Computed values

- the gas-phase dissociation AsO2F → AsOF + O: B2GP-PLYP-D3(BJ)//ωB97X-D3(BJ) (remark: not checked against measurements) BDE(0 K) 2.59 eV